Computed values

tetragonal diplatinum silicide, Pb substituting for Pt, 1 in 16 by r2SCAN+SOC => energy of substitution 4.26 eV